Calculated properties

When CaHfNi2 [P4/mmm] is calculated with r2SCAN meta-GGA, the energy of formation is -0.26 eV/atom.
When C20H22Br2I2N8O4S2 [P-1] is calculated with r²SCAN+rVV10, the energy of formation is -0.19 eV/atom.
We ran r2SCAN meta-GGA on HfIrMnZr [F-43m] and found that its energy of formation is -0.55 eV/atom.
We ran r2SCAN meta-GGA on BaInRhSr2 [P4/mmm] and found that its energy of formation is -0.30 eV/atom.